DFT results

- CsScBiH in P3m1: DFT-r2SCAN calculated band gap E_g 2.0 eV
- LiOTl in R-3m, no. 166: vdW-DF3-opt1 lowest ω_opt(Γ) (< 0 if imaginary) 37.04 cm-1
- Bi₃Mn₆SSe₂ in C2/m, no. 12: DFT-PBEsol (remark: not the ground state) bulk modulus B_0 82 GPa
- MgO₆SiY₂ in I4/m, no. 87, on the lattice of MgLa2SiO6: DFT-r2SCAN (remark: without LO-TO splitting) highest Γ-point phonon frequency 732 cm-1
- Al₃Nb₂TaTi₃W₃ in Imm2, no. 44, +2% biaxial strain in the (001) plane: DFT-r2SCAN longest Ta–neighbour distance in the first coordination sphere 2.788 Å, ε_zz (z normal to the (001) plane) -2.451 %
- AuZn₅ in P-62m, no. 189: r2SCAN+rVV10 density of states within about 0.2 eV of the Fermi energy 0.157 states/eV per atom
- Mo₃O₁₂W in Pm, no. 6: DFT-PBEsol effective mass of electrons 0.39 m_e
- alpha-quartz SiO2 in P3221, +2.25% shear strain between [1-100] and [0001]: rigid-ion Morse (force field) strain energy 1.012 meV atom⁻¹, shear component of the stress tensor 1.145 GPa
- AgLaSi in I4₁md, no. 109: DFT-r2SCAN (remark: without LO-TO splitting) highest Γ-point phonon frequency 288 cm-1
- CoTa₂V₃ in R-3m, no. 166: DFT-HSE06 calculated band gap E_g 0.0 eV
- AlB₃Sb₄ in R3m, no. 160: DFT (LDA) density of states within about 0.2 eV of the Fermi energy 0.147 states/eV per atom
- MnNbTa in Ima2, no. 46: r2SCAN+rVV10 density of states within about 0.4 eV of the Fermi energy 1.060 states/eV per atom, energy of mixing ΔE_mix (reference states: Nb₂Mn and Ta₂Mn, both in space group I4/mcm) 66.83 meV atom⁻¹
- NaInS2 in P-3m1: RS-DDH calculated lowest direct band-gap energy E_dir 3.229 eV
- Cu5Al in Cmmm: EAM (force field) lowest ω_opt(Γ) (< 0 if imaginary) 109.3 cm-1
- Cu₄K₄SSe₃ in Imm2, no. 44: DFT-HSE06 formation enthalpy -0.8 eV/atom
- Cl₄SeW in P-1, no. 2, on the lattice of WSCl4: rVV10 lowest ω_opt(Γ) (< 0 if imaginary) 43.42 cm-1